diamond (C), Si–vacancy pair, charge +1, spin 1/2, about C2h symmetry, nucleus: Si with 6 C at 1.98 to 2.00 Å, part of the defect, 1.98 Å from the atom with the most spin
functional: hybrid DFT (HSE06)
spin-up minus spin-down electron count in the atom's Voronoi cell: 0.013 electrons
net s-electron spin within the atom's projector augmented-wave sphere: -0.011 electrons
p-projected spin magnetization within the atom's PAW sphere: -0.026 electrons
N_d↑ − N_d↓ in the atom's PAW sphere: 0.050 electrons

Ge-N bond breaking by aqueous H3PO4 etchant on surface-oxidized Ge nitride (surface cluster model GeF3-NHGe(OH)3), 3 additional explicit H₂O, etchant at 1 mol L⁻¹, associative reaction path
functional: ωB97M-V/C-PCM//B3LYP-D4
remark: this method missed its lab check
ΔG(separated reactants → reactant complex) at 25 °C: 22.2 kJ mol⁻¹
ΔG(INT1, adduct) at 25 °C relative to separated reactants: -35.6 kJ mol⁻¹
TS2 free energy referenced to the free reactants (H-transfer step, T = 25 °C): 3.1 kJ mol⁻¹
ΔG(separated reactants → adduct Int2) at 25 °C: 2.3 kJ mol⁻¹
ΔG(INT3, adduct) vs. separated reactants at 25 °C: -69.2 kJ mol⁻¹
Gibbs free energy of the fourth transition state (H transfer) relative to the separated reactants at 25 °C: -68.2 kJ mol⁻¹

ordered Hf0.5Zr0.5O2 (space group Pc), complex formed by a Si atom occupying a Hf lattice site and a N atom occupying an O lattice site, polar orthorhombic phase, Hf and Zr in alternate (001) planes, charge +3, on the O site with 2 Hf at 2.04 to 2.13 Å and 1 Zr at 2.17 Å, atom: Si with 4 O at 1.69 to 1.80 Å and 1 N at 1.81 Å, part of the defect
functional: r2SCAN ΔSCF
remark: such values missed their lab check; the frozen core may make Si's shifts 10 to 20% too large
Si 2p core-level shift with respect to Si_Hf in the 0 charge state: 0.24 eV
initial-state term of ΔE_B(Si 2p) (reference: Si on the Hf site, defect charge 0): 0.53 eV
final-state screening term in ΔE_B(Si 2p) relative to Si_Hf(q = 0): -0.29 eV

amorphous In2O3, O atom (bonded to 3 In at 2.04 to 2.18 Å), defect-free, quenched sample 7
functional: HSE06 on r2SCAN geometries
remark: such values missed their lab check; a learned potential made the glass
¹⁷O quadrupole coupling C_Q (eQV_zz/h): 4.56 MHz

HfO2(-111) (monoclinic, hydroxylated, 2.3 terminal OH nm⁻² + 2.3 bridging OH nm⁻²), surface Hf atom (bonded to 6 O, and to I of the adsorbate; 1.8 Å below the adsorbate-free surface's top heavy atom; one of 2 alike) beside intact adsorbed SiI4, at a coverage of 0.76/nm²
functional: HSE06 ΔSCF on r2SCAN+rVV10 geometries
remark: its lab check passed, but had no case like this; partly dissociated, with a bond stretched by over 18%; its calibration, in a metal, may not carry over; at best metastable, as a reacted form is lower; less sure for a transition metal in a compound
binding energy E_b of the hafnium 4f7/2 level with respect to the vacuum level of the surface without adsorbates (calibrated to one measured line): 21.38 eV

(111)-oriented rock-salt MgO/ZnO superlattice, cation planes per layer: 2/1, stress: 0, space group: P-3m1, axes: pseudocubic, a ≤ b ≤ c
functional: DFT (LDA)
remark: the same calculation in r2SCAN+rVV10 missed its lab check
frequency of the a-polarised soft phonon: 145 1/cm
frequency of the soft mode polarized along b: 145 1/cm
soft phonon frequency for polarization along c: 145 1/cm
soft-mode share of the a-axis lattice permittivity: 0.19
fraction of the b-axis ionic permittivity due to the soft mode: 0.19
fractional soft-mode contribution to ε_ion along c: 0.19

reaction AlH3(N(CH3)3)* → AlH3* + N(CH3)3* on Al/Ir-terminated IrAl(110) precovered with 3.9 Al per nm², slab cell with a surface area of 1.02 nm²
functional: r2SCAN+rVV10//rev-vdW-DF2
remark: the same calculation in rev-vdW-DF2 missed its lab check on clean surfaces' barriers; the barrier may be far too high, as the path may not begin at the reactant's lowest pose; only an estimate, as no saddle converged
saddle-point energy with respect to the gaseous reactant: -1.42 eV
TS energy shift, covered minus clean surface, gas-referenced: 1.81 eV

a-InGaZnO (In:Ga:Zn = 2:1:3), O atom (bonded to 2 In and 1 Ga; 3.54 Å from the defect) at interstitial H (charge +1; as a hydroxyl; nearest metals Zn at 2.4 Å, In at 2.5 Å, Zn at 2.7 Å, In at 2.7 Å and Ga at 3.0 Å)
functional: DFT (r2SCAN)
remark: not checked against measurements; a learned potential made the glass; includes a lasting rearrangement of the glass; without the cell's charged background, about 0.2 eV higher per unit of positive charge; with the core hole its sign may differ
initial-state O 1s binding energy relative to the average for oxygen in the defect-free film: -0.18 eV
initial-state O 1s core-level binding energy shift relative to the same atom in the defect-free structure: 0.09 eV

amorphous In-Ga-Zn oxide (In:Ga:Zn = 3:2:1), Ga atom (bonded to 4 O; to 6 O without the defect; 2.49 Å from the defect) at an O vacancy (charge +2; the missing O was bonded to 1 In, 2 Ga and 1 Zn; nearest metals Zn at 2.4 Å, Ga at 2.5 Å, In at 2.8 Å, Ga at 2.9 Å and Ga at 3.5 Å)
functional: HSE06 on r2SCAN geometries
remark: such values missed their lab check; a learned potential made the glass
⁷¹Ga quadrupole coupling C_Q (eQV_zz/h): -14.1 MHz

the product complex of the gas-phase protolysis Mo((CH3)3CN)2(N(CH3)2)2 + CH3CH(CH3)OH → Mo(CH3CH(CH3)O)((CH3)3CN)2(N(CH3)2) + HN(CH3)2, singlet
functional: ωB97X-D3(BJ)
Mo–N distance (bond broken in the reaction): 2.54 Å
Mayer bond order of the Mo–N bond broken in the reaction: 0.30
H–O distance (bond broken in the reaction): 2.08 Å
Mayer bond order of the H–O bond broken in the reaction: 0.02
molybdenum–oxygen distance for the bond that the reaction forms: 1.96 Å
Mayer bond order for the molybdenum–oxygen bond established in the course of the reaction: 0.75

Si-H oxidation in SiH2(SiH3)-H by ethaneperoxoic acid with HF in water (Si cluster model), 3 additional explicit water molecules, 1 M preassociated etchant, single-step oxidation
functional: B3LYP-D4/C-PCM
remark: this method missed its lab check
increase in Gibbs energy at 25 °C across the pair of points setting the barrier in ωB97M-V: 130.6 kJ mol⁻¹

one Ru atom adsorbed on two Ag monolayers grown pseudomorphically on Pt(111)
functional: DFT (PBEsol)
remark: the same calculation in r2SCAN+rVV10 missed its lab check on metal adatoms; the added element's arrangement is assumed
adsorption energy relative to the free atom (negative = bound): -3.064 eV